First-principles data

Formula  Space group  System  Method  Remark  Result
gas-phase ligand exchange between Mo(N(CH$_{3}$)$_{2}$)4 and Si$_{2}$H$_{6}$ yielding MoH(N(CH$_{3}$)$_{2}$)3 and CH$_{3}$N(CH$_{3}$)SiH$_{2}$SiH$_{3}$  -  -  ωB97X-D3(BJ)  -  distance between the Mo and N atoms of the reacting bond in the first reactant 1.93 Å; Mayer bond order of the reacting Mo-N bond in the first reactant 0.96; Hirshfeld stockholder charge of the first reactant's molybdenum atom 0.64 e; Si–H bond length (reacting bond, second reactant) 1.49 Å; Mayer's bond order for the reacting silicon-hydrogen bond in the second-listed reactant 0.95; Si Hirshfeld charge (reaction site, second reactant) 0.2 e
low-density amorphous structure of InGaZnO$_{4}$ at 5.53 grams per cubic centimetre  -  O atom (bonded to 2 Ga and 1 Zn; 3.62 Å from the defect) at interstitial H (charge +1; as a hydroxyl; nearest metals Ga at 2.3 Å, Zn at 2.4 Å, Zn at 2.5 Å, Zn at 2.5 Å and Ga at 2.9 Å)  r2SCAN  not checked against measurements; a learned potential made the glass; without the cell's charged background, about 0.2 eV higher per unit of positive charge; with the core hole its sign may differ  O 1s binding energy shift in the initial-state approximation, relative to the O mean in the pristine film 0.23 eV; O 1s binding energy shift in the initial-state approximation, relative to the same atom without the defect 0.10 eV
polar orthorhombic HfO$_{2}$  Pca2$_{1}$, No. 29  Sc–Ti defect pair (Sc$_{Hf}$–Ti$_{Hf}$), charge 0, spin 1/2, about C1 symmetry, nucleus: O with 3 Hf at 2.13 to 2.21 Å and 1 Ti at 2.28 Å, 2.61 Å from the atom with the most spin  HSE06  a lower, rearranged state exists; the electron may be partly the host's own  ¹⁷O isotropic hyperfine coupling constant -9.60 MHz; A$_{dip}$(¹⁷O) (A∥ = A$_{iso}$ + 2A_dip) -6.76 MHz; ¹⁷O C$_{Q}$ -2.42 MHz; asymmetry parameter of the electric-field-gradient (EFG) tensor 0.37; net spin within the atom's Voronoi cell 0.037 electrons; l = 0 projected spin population in the atom's PAW sphere 0.001 electrons
β-Si3N4(0001) with 6.0 NH2 and 6.0 NH per nm²  -  band of the less bonded N-H stretch of hydrogen-bonded NH2 bonded to Hf and Si (one mode per cell) at the reacting site before the step N-H* + N-HfCl3* → (N)2HfCl2* + HCl (earlier: HfCl4 binds at N-H and loses Cl as HCl), 1.5 nm² cell  r2SCAN+rVV10  not checked against measurements  surface-normal component of the infrared intensity per cell 0.7 km/mol
dimerized Si(100) (2×1) with a monolayer of H, one on each dimer atom  -  adsorbed product of the step Si-H* + MnCp2 → Si-Mn(C5H5)* + CpH, surface coverage 0.85 nm⁻²  r2SCAN on r2SCAN+rVV10 geometries  the product may have lower forms  ΔVL on adsorption with respect to the adsorbate-free substrate -0.52 eV
Ta$_{2}$AlC  P6$_{3}$/mmc, No. 194  Ag at the Al position  r2SCAN  not checked against measurements  Ag impurity formation energy, referenced to bulk Ag and bulk Al 1.28 eV
interstitial K in amorphous ZnSnO$_{3}$  -  net charge +1, Fermi energy at midgap, cell average over ground-state sites  r2SCAN  not checked against measurements; a learned potential made the glass  solution energy relative to bulk K -2.10 eV; solution energy relative to a free K atom -2.94 eV
zinc-blende GaAs  F$\bar{4}$3m, No. 216  C–Ga defect pair (C$_{As}$–Ga$_{As}$), charge 0, spin 1/2, about Cs symmetry, nucleus: Ga with 3 As at 2.41 to 2.48 Å and 1 Ga at 2.52 Å, 2.52 Å from the atom with the most spin, mean of 2 alike  r2SCAN on HSE06 geometries  probably depends on the cell's size; the isotropic part lacks core polarization; in a test radical the isotropic part was over 25% off the all-electron value  gallium-69 contact hyperfine constant 139 MHz; Ga-69 dipolar hyperfine constant A$_{dip}$ (A∥ = A$_{iso}$ + 2A_dip) 41.9 MHz
hexagonal La$_{2}$O$_{3}$  -  Ge–N defect pair (Ge$_{La}$–N$_{O}$), charge +1, spin 1/2, on the O site with 4 La at a mean 2.39 Å, about C1 symmetry, nucleus: N with 1 Ge at 1.83 Å and 4 La at 2.61 to 3.26 Å, part of the defect and with the most spin  HSE06  this charge is never the stable one  ¹⁴N A-tensor eigenvalue of smallest magnitude -12.1 MHz; ¹⁴N A-tensor eigenvalue of intermediate magnitude -13.4 MHz; largest-magnitude principal value of the ¹⁴N hyperfine tensor 96.5 MHz; core-polarization correction to the ¹⁴N Fermi-contact hyperfine coupling -37.6 MHz
In-Zn-O in the amorphous phase (In:Zn at. ratio 1:3)  -  Zn atom (bonded to 4 O; 2.98 Å from the defect) at an O vacancy holding one H (charge +1; as H on metal; the missing O was bonded to 1 In and 3 Zn; nearest metals Zn at 1.8 Å, Zn at 2.0 Å, In at 2.4 Å, Zn at 2.5 Å and Zn at 3.0 Å)  r2SCAN  not checked against measurements; a learned potential made the glass; without the cell's charged background, about 0.2 eV higher per unit of positive charge; with the core hole its sign may differ  Zn 1s binding energy shift in the initial-state approximation, relative to the Zn mean in the pristine film -0.47 eV; Zn 1s binding energy shift in the initial-state approximation, relative to the same atom without the defect 0.19 eV
CH$_{3}$N(CH$_{3}$)CHCH$_{2}$(ads) → N(CH$_{3}$)$_{2}$(ads) + CH$_{2}$CH(ads) on NiSi(010) (Ni–Si termination, axis order b < a < c)  -  -  RPBE//rev-vdW-DF2  -  reaction barrier measured from the adsorbed reactant 0.99 eV; apparent activation energy relative to the gas-phase reactant 0.27 eV
cubic BP  -  Cd at the B position  r2SCAN  -  no. of unpaired electrons for defect charge +1 0.0; no. of unpaired electrons for defect charge 0 1; no. of unpaired electrons for defect charge -1 0.0; local magnetic moment on the Cd atom in charge state 0, within its PAW sphere 0.08 μB
hydroxylated α-cristobalite SiO$_{2}$(101) surface with a single-silanol density of 4.9 OH/nm²  -  etch step (*CH2)SiF2(CH3) + HF(g) + H2O(g) → *CH3 + H2O(g) + SiF3(CH3)(g) (HF breaking the last Si-C back bond, with H2O as the proton's relay), 1.63 nm² slab cell  rev-vdW-DF2//r2SCAN+rVV10  r2SCAN+rVV10 missed its lab check on barriers  ΔE‡ relative to the adsorbed state 1.97 eV; transition-state energy relative to the separated reactants 0.74 eV; activation energy of the reverse reaction, measured from the adsorbed products 2.80 eV
In-Zn-O in the amorphous phase (In:Zn at. ratio 1:2)  -  O atom (neighbours Zn at 1.93 Å (which has 4 O), Zn at 2.00 Å (3 O), In at 2.15 Å (5 O), Zn at 2.45 Å (6 O); 2.92 Å from the defect) at interstitial H (charge -1; as H on metal; nearest metals Zn at 1.6 Å, Zn at 1.8 Å, Zn at 2.5 Å, In at 2.9 Å and Zn at 3.3 Å)  r2SCAN ΔSCF  not checked against measurements; a learned potential made the glass; usually not the lowest form at this charge; without the cell's charged background, about 0.2 eV higher per unit of positive charge  O 1s core-level shift (CLS) from the mean O binding energy in the pristine film -0.25 eV
V_O near the interface of orthorhombic HfO$_{2}$ with its (100) face on amorphous Al$_{2}$O$_{3}$  -  layer: amorphous Al$_{2}$O$_{3}$, distance from interface 2: 0.1 Å, bonded atoms: 2 Al + 2 Hf  HSE06  one site in one model; the glass itself may hold the carrier; this method missed its lab check  frozen-geometry 0 → -1 transition level above the valence-band top of orthorhombic HfO$_{2}$ 6.08 eV; relaxation energy after the vertical transition from charge 0 to -1 0.72 eV; frozen-geometry -1 → 0 transition level above the valence-band top of orthorhombic HfO$_{2}$ 4.25 eV; relaxation energy after the vertical transition from charge -1 to 0 1.11 eV; mass-weighted displacement ΔQ between charge states 0 and -1 2.8 amu^½ Å
gaseous B(CH3)2(OC(CH3)(O))  -  -  ωB97X-D3(BJ)  -  permanent electric dipole moment (μ) 2.02 D
shorted capacitor of tetragonal (P4mm) PbZr0.5Ti0.5O3 (001) between Ru(0001) electrodes  -  11 cation planes thick, ending in PbO, ordered alloy, hcp Ru strained to fit the film, single domain  RPBE on r2SCAN+rVV10 geometries  not checked against measurements; an interface reacted  out-of-plane electric field in the film (negative when opposite to the polarization) 2.7 MV/cm
shorted Al$_{0.86}$B$_{0.14}$N thin-film capacitor (wurtzite structure, (0001) orientation) with MoN(0001) electrodes terminated by nitrogen  -  8-cation-layer monodomain film, minority cations ordered in zigzag chains, sharp interfaces, NiAs-structure MoN electrodes strained to the film lattice  PBEsol with a finer k-mesh on r2SCAN+rVV10 geometries  the same calculation in HSE06 missed its lab check; the electrode is strained by up to 6.4%; an electrode reconstructed; sensitive to spin  electron barrier Φ$_{e}$ at the interface with negative bound polarization charge 3.80 eV; Φ$_{n}$ (P pointing toward the interface) 2.43 eV; p-type Schottky barrier with polarisation pointing away from the interface 0.49 eV; hole barrier height for polarization directed toward the interface 1.86 eV
CuAu-I ordered InGaAs2  P-4m2  Si on In's site, In and Ga in alternate (001) planes (the real alloy is mostly random), charge +1, D2d symmetry, local vibrational mode: the 2nd highest of 2, 2-fold degenerate  r2SCAN  -  proportion of the vibrational mode's kinetic energy localised on the silicon of the defect 0.82; kinetic energy distribution (KED) fraction for the most strongly contributing of 4 As atoms located 2.42 Å from the defect Si 0.04; mode kinetic energy fraction on As at 2.42 Å from the defect Si atom (2nd highest value among 4 such neighbors) 0.04; kinetic energy distribution (KED) fraction for the 3rd most contributing of 4 As atoms located 2.42 Å from the defect Si 0.04; fraction of the mode's kinetic energy on one As atom 2.42 Å from the defect Si (4th largest among 4 such As atoms) 0.04
In-Ga-O in the amorphous phase (In:Ga at. ratio 1:2)  -  O atom (bonded to 1 In and 3 Ga; 3.97 Å from the defect) at interstitial H (charge +1; as a hydroxyl; nearest metals Ga at 2.3 Å, Ga at 2.4 Å, In at 2.5 Å, Ga at 3.0 Å and In at 3.0 Å)  r2SCAN  such values missed their lab check; a learned potential made the glass  C_Q (e²qQ/h) of ¹⁷O -1.37 MHz; EFG tensor asymmetry 0.85
AlN  P63mc  cleavage through a sheet of Sn on Al sites in the (10-10) plane, wurtzite structure, 1.62 Sn per nm² or 1 per 4 primitive cells of the plane, neutral cell, cut between atomic planes 1.79 Å apart, with Al and N outermost on both sides  HSE06 on r2SCAN geometries  not checked against measurements; may depend on the slab's thickness  segregation energy per Sn atom from the bulk to the relaxed fracture surface (negative for an embrittler) -3.21 eV; relative change in relaxed cleavage energy compared with the pristine crystal -17.8 %; energy per unit cross-sectional area to cleave into two relaxed surfaces 3.84 J m-2
bare (111)-oriented aluminum surface  -  ordered monolayer of C6H6O (R-OH → RO* + ½ H2, R = phenyl), grafting density 4.15 molecules/nm², 2 per simulation cell  rev-vdW-DF2  this kind of calculation missed its lab check  monolayer thickness (top atom of the uncoated surface to top atom of the molecules, excluding H) 5.8 Å
ordered In$_{0.25}$Al$_{0.75}$As  P$\bar{4}$3m, No. 215  Ir at the Al position, ordered alloy  HSE06  spin-orbit coupling matters here, and is left out; less sure for a partly filled d or f shell; a charge may not be stable  charge-state transition level (+/2+) referenced to the VBM 0.12 eV; charge-state transition level (+/2+) under the CBM 2.03 eV
reaction Ru(CH3)Cp(CO)2* → Ru(CH3)Cp(CO)* + CO* on Ru(0001) precovered with 7.5 CO per nm²  -  slab cell with a surface area of 1.59 nm²  harmonic transition-state theory on RPBE//rev-vdW-DF2  may be too fast, as any rise to the separated fragments isn't counted; the reactant is unbound in this method, so this means little  decadic logarithm of the forward rate coefficient in s⁻¹ at 200 °C 10.3; decadic logarithm of the forward rate coefficient in s⁻¹ at 300 °C 10.7; decadic logarithm of the forward rate coefficient in s⁻¹ at 400 °C 11.1